First-principles data

According to r2SCAN, ScTi₃Pd₁₂ (P4/mmm) has a nearest neighbours (Ti–Pd) of 2.69 Å, a nearest neighbours (Pd–Pd) of 2.74 Å and a nearest neighbours (Sc–Pd) of 2.77 Å. At the r2SCAN+rVV10 level, Mg2PoSe (I-42d) shows a nearest neighbours (Mg–Se) of 2.59 Å and a nearest neighbours (Mg–Po) of 2.85 Å.